formula; theory; remark; result
V_O in amorphous In-Si-O (In:Si = 5:1 at. ratio); DD-PBE0; "a learned potential made the glass; not checked against measurements; in r2SCAN it would probably ionise first at most sites; a larger cell would probably lower r2SCAN's barrier at most sites"; σ(E_m,min) over sites, single vacancy hop, q = 0 0.60 eV
O vacancy that has trapped two H in amorphous In–Ga oxide of composition In:Ga = 1:1; DD-PBE0; "a learned potential made the glass; not checked against measurements"; "standard deviation over sites of the lowest single-hop migration barrier for H moving between metal atoms, charge state 0 0.52 eV; SD across sites of the lowest single-hop E_a (2 M–H → M–H + OH, charge state 0) 0.09 eV"
an O vacancy in amorphous In-Sn oxide (In:Sn = 5:1); HSE06 (relaxed in HSE06); "a learned potential made the glass; not checked against measurements"; σ(E_m,min) over sites, single vacancy hop, q = +2 0.42 eV
interstitial O in amorphous In-Ga-Zn oxide (In:Ga:Zn = 2:1:2); DD-PBE0; "a learned potential made the glass; not checked against measurements; it may sooner change its charge at most sites; a lower hop is often missed"; standard deviation over sites of the lowest single-hop barrier (charge 0, the O-O bond passes to another pair of O) 0.19 eV
an O vacancy holding one H in amorphous In-Sn-Zn oxide (In:Sn:Zn = 3:1:2); r²SCAN; "a learned potential made the glass; not checked against measurements; only 6 of 12 sites gave a value; in r2SCAN it would probably ionise first at some sites"; standard deviation over sites of the lowest single-hop migration barrier for H moving between metal atoms, charge state +1 0.61 eV
H_i defect in amorphous In-Hf oxide, cation ratio In:Hf = 5:1; HISS; "a learned potential made the glass; not checked against measurements"; σ over sites of the lowest single-hop barrier, proton hopping to another O, charge +1 0.32 eV